## α-cristobalite SiO2(101) with 4.9 single silanols per nm², band of the scissor of CH2 bonded to two C (mixed with the bend of CH bonded to two C and Ru; 2 modes per cell) at the reacting site after the step Ru(chd)(CO)3 → Ru(chd)(CO)2* + CO (chd = 1,3-cyclohexadiene), 1.6 nm² cell
r2SCAN+rVV10 results
remark: the product may have lower forms
share of the named motion in the band: 68 %